Simulation summary

formula  symmetry  system  method  energy of formation [eV per atom]
1T-Nb₂CS₂  P-3m1  freestanding sheet, 1 layer  PBE+D3(BJ)  -0.96
Ga₃AsP₂O₁₂  C2  -  LDA  -2.23
HfNbZr₂Ti₂N₆  Amm2  -  r2SCAN  -1.77
Tl₂Ga₂SeTeS₂  Pma2  -  PET-OMAD-S (machine-learned potential)  -0.50